DFT results

Compound, Symmetry, Functional, Remark, ΔE_f [eV/atom]
InMnF₆, "R3̄m, rhombohedral", DFT (PBEsol), -, -2.17
Ni₃GeTe₂, "P6₃/mmc, hexagonal", DFT (LDA), doubtful: it includes the strain energy of another functional's geometry, -0.21
Nb2Ti3Cu4, P-3m1, hybrid DFT (HSE06), -, 0.15
Co3AuSn6, R-3m, DFT (PBEsol), -, -0.14
Co₄NbTa, "P3̄m1, trigonal", AM05, doubtful: it includes the strain energy of another functional's geometry, -0.18
PbSn₃Au₂, "Pn3̄m, cubic", DFT (LDA), doubtful: it includes the strain energy of another functional's geometry, -0.10
AlPt₂SrGe, "P4/nmm, tetragonal", DFT (r2SCAN), -, -0.97
C₁₀H₉ClN₂O, "P1̄, triclinic", r2SCAN+D4, doubtful: it includes the strain energy of another functional's geometry, -0.15
TiCu₂N₂, "P3̄m1, trigonal", DFT (r2SCAN), -, -0.47
Y3GaO, Pm-3m, MACE-MPA-0 (machine-learned potential), -, -1.48
Ti₅Ge₃Se, "P6₃/mcm, hexagonal", N12, -, -0.87
Al₅IrNiCo₂Ru, "Amm2, orthorhombic", MACE-MPA-0 (machine-learned potential), -, -0.71